Calculated properties

Q: What does DFT (r2SCAN) give for MgScAu4Zn2 [R-3m] (ordered R-3m structure with 100% unlike-atom pairs)?
A: The density of states within about 0.4 eV of the Fermi energy is 0.341 states/eV per atom.

Q: What does HSE12 give for HfTiAsSb [P63mc]?
A: The density of states within about 0.4 eV of the Fermi energy is 0.313 states/eV per atom.

Q: What does DFT (PBEsol) give for Ag2BiGaSe4 [P1] (Cm order)?
A: The density of states within about 0.4 eV of the Fermi energy is 0.281 states/eV per atom and the relative energy vs. C2/m ordering is 13.24 meV atom⁻¹.

Q: What does r2SCAN+D3(BJ)-ATM+SOC give for MgCdRh8Zn4Si2 [I4/mmm] (+1.5% [001]/[100] shear strain)?
A: The density of states within about 0.4 eV of the Fermi energy is 0.317 states/eV per atom.

Q: What does r2SCAN+rVV10 give for PbGe8C7 [P3m1]?
A: The density of states within about 0.4 eV of the Fermi energy is 0.200 states/eV per atom.

Task: estimate the r2SCAN+rVV10 result for MoSn3S4Se4 [Pm].
Answer: density of states within about 0.4 eV of the Fermi energy 0.267 states/eV per atom

Q: What does optB88-vdW give for Ti3Nb4N7 [R-3m] (6 GPa)?
A: The density of states within about 0.4 eV of the Fermi energy is 0.449 states/eV per atom.

Q: What does r2SCAN+rVV10 give for Ta3Co4Ge2Si2 [Immm]?
A: The density of states within about 0.4 eV of the Fermi energy is 0.466 states/eV per atom.

Task: estimate the hybrid DFT (HSE06) result for Pt5Cu7 [Cmmm] (constrained to the Ni5Cu7 lattice).
Answer: density of states within about 0.4 eV of the Fermi energy 0.403 states/eV per atom

Task: estimate the BEEF-vdW result for In8Ge3 [C2/m] ((001) in-plane biaxial strain of +2.4%) (remark: doubtful).
Answer: density of states within about 0.4 eV of the Fermi energy 0.457 states/eV per atom

Task: estimate the DFT (PBEsol) result for La12PdAuIn4 [P-62m].
Answer: density of states within about 0.4 eV of the Fermi energy 1.197 states/eV per atom

Q: What does r2SCAN+SOC give for Mo5Ge3 [I4/mcm] (+1.5% strain along [001], no Poisson relaxation)?
A: The density of states within about 0.4 eV of the Fermi energy is 0.658 states/eV per atom.

Task: estimate the DFT (r2SCAN) result for Co13Ir3 [P4/mmm].
Answer: density of states within about 0.4 eV of the Fermi energy 0.940 states/eV per atom, spin polarization near the Fermi level -70.91 % and largest local spin magnetic moment μ_spin 2.105 μB

Q: What does r2SCAN+SOC give for Y7LuC3N [R3m] (3 GPa)?
A: The density of states within about 0.4 eV of the Fermi energy is 0.662 states/eV per atom.

Q: What does rev-vdW-DF2 give for Ta2Sn3SSe9 [P3m1]?
A: The density of states within about 0.4 eV of the Fermi energy is 0.300 states/eV per atom.

Q: What does DFT (LDA) give for Mg2MoSe5 [Cmcm] (15 GPa)?
A: The density of states within about 0.4 eV of the Fermi energy is 0.497 states/eV per atom.

Task: estimate the hybrid DFT (HSE06) result for Ni4Cu5Sn3 [P3m1].
Answer: density of states within about 0.4 eV of the Fermi energy 0.322 states/eV per atom

Task: estimate the TM result for Cu2Cr3TaS8 [R-3m] (↑↑↓).
Answer: density of states within about 0.4 eV of the Fermi energy 0.184 states/eV per atom, spin polarization near the Fermi level 13.68 %, largest local spin magnetic moment μ_spin 2.706 μB and relative energy (ferromagnetic start = 0) -5.050 meV per Cr atom

Q: What does hybrid DFT (HSE06) give for MnCoFe6Pt2Ni6 [Cm]?
A: The density of states within about 0.4 eV of the Fermi energy is 0.347 states/eV per atom, the spin polarization near the Fermi level is -44.23 % and the largest local spin magnetic moment μ_spin is 3.876 μB.

Q: What does optB88-vdW give for ZrIrAs [P4/nmm]?
A: The density of states within about 0.4 eV of the Fermi energy is 0.650 states/eV per atom.

Q: What does hybrid DFT (HSE06) give for Sr6LiMgIn4 [C2/m] (uniaxial [100] strain of -1.5%)?
A: The density of states within about 0.4 eV of the Fermi energy is 0.607 states/eV per atom.

Task: estimate the DFT (PBEsol) result for AuSn [Immm].
Answer: density of states within about 0.4 eV of the Fermi energy 0.467 states/eV per atom

Task: estimate the DFT (r2SCAN) result for ScAg2O4 [I41/a] ((001) in-plane biaxial strain of +2%) (remark: doubtful: the average over energy may be far from the value at the Fermi level itself, and can even change the other way).
Answer: density of states within about 0.4 eV of the Fermi energy 0.509 states/eV per atom

Q: What does MS-PBEl give for ZrVFe3Co [R3m] (on the lattice of ZrNbFe3Co)?
A: The density of states within about 0.4 eV of the Fermi energy is 1.054 states/eV per atom, the spin polarization near the Fermi level is 9.06 % and the largest local spin magnetic moment μ_spin is 1.812 μB.

Task: estimate the DFT (r2SCAN) result for NiPd [Pmma] (9 GPa).
Answer: density of states within about 0.4 eV of the Fermi energy 1.023 states/eV per atom, spin polarization near the Fermi level -74.60 % and largest local spin magnetic moment μ_spin 0.985 μB

Task: estimate the hybrid DFT (HSE06) result for NbMoS4 [P-3m1].
Answer: density of states within about 0.4 eV of the Fermi energy 0.291 states/eV per atom

Q: What does DFT (PBEsol) give for PuCo3 [R-3m] ((0001) in-plane biaxial strain of +1%) (remark: doubtful)?
A: The density of states within about 0.4 eV of the Fermi energy is 2.005 states/eV per atom, the spin polarization near the Fermi level is 72.75 %, the largest local spin magnetic moment μ_spin is 4.574 μB, the strain energy per atom is 2.218 meV atom⁻¹ and the avg. in-plane stress (+ = tension) is 2.621 GPa.

Task: estimate the DFT (PBEsol) result for NbSi2C3 [P3m1] (3 GPa).
Answer: density of states within about 0.4 eV of the Fermi energy 0.233 states/eV per atom

Task: estimate the rev-vdW-DF2 result for C6H12AgN2O8 [P-1] (remark: doubtful: the average over energy may be far from the value at the Fermi level itself, and can even change the other way).
Answer: density of states within about 0.4 eV of the Fermi energy 0.097 states/eV per atom

Q: What does mBEEF give for Nb4CuTe8 [F-43m] (constrained to the V4CuTe8 lattice)?
A: The density of states within about 0.4 eV of the Fermi energy is 0.768 states/eV per atom.

Q: What does MS0 give for Ti2TaMoGeSi [Pm] (+3.6% [001]/[010] shear strain)?
A: The density of states within about 0.4 eV of the Fermi energy is 0.643 states/eV per atom.

Task: estimate the DFT (PBEsol) result for Cu4ZrSnSe6 [Cm] (on the lattice of Cu4ZrSnS6).
Answer: density of states within about 0.4 eV of the Fermi energy 0.348 states/eV per atom